{"compound": "ZrRbCsF6", "space_group": "#186", "method": "HSE", "calculated smallest valence-to-conduction band separation at the same k-point [eV]": 9.29}
{"compound": "Mn4OC3N6", "space_group": "#5", "method": "r²SCAN", "site magnetic moment (max.) [Bohr magnetons]": 4.13, "magnetization [T]": 0.00, "energetic preference for ferromagnetism over the lowest-lying alternative ordering [meV per magnetic atom]": -136}
{"compound": "Tl2HgNa", "space_group": "#123", "method": "r²SCAN", "ρ_calc [g/cm3]": 9.77, "E_hull (compound itself excluded from the hull) [meV per atom]": 27, "cohesive energy [eV per atom]": 1.55, "density of states at the Fermi energy [per eV per atom]": 0.41}
{"compound": "CoMn2H7", "space_group": "#166", "method": "r²SCAN", "transport spin polarization for the optimal current direction [%]": 0.0, "maximal altermagnetic spin-splitting energy [eV]": 0.00, "avg. altermagnetic splitting ΔE_avg [eV]": 0.000}
{"compound": "LiMgVF7", "space_group": "Imma", "method": "r²SCAN+U", "volume per atom [Å^3/atom]": 13.3}
{"compound": "ZnTl2Br4", "space_group": "#11", "method": "r²SCAN+rVV10", "volume per atom [Å^3/atom]": 31.7}
{"compound": "potassium tetrafluoroscandate (KScF4)", "space_group": "#63", "method": "r²SCAN", "E_form [eV per atom]": -3.90}
{"compound": "manganese aluminate spinel", "space_group": "#227", "system": "double counting: following, kelvin: 600", "method": "PBEsol+DMFT at 600 K, paramagnetic", "Eg (DMFT, paramagnetic) [eV]": 5.0, "largest dynamically screened local magnetic moment along a single axis in the paramagnetic phase (DMFT) [Bohr magnetons]": 4.8, "largest DMFT instantaneous local moment m_inst along the spin quantisation axis [Bohr magnetons]": 4.84}